compound  case  theory  remark  stable charge state at the a-Si₃N₄ VBM [e]  q at EF = E_CBM of amorphous Si₃N₄ [e]
N vacancy near the interface of SiO2 on Si3N4 (model 2)  4.9 Å into the amorphous Si3N4 from interface 2, at a site bonded to 3 Si  DFT (r2SCAN)  one site in one model; shallow levels aren't counted; its rebonding leaves an atom further out short of a bond  3  -3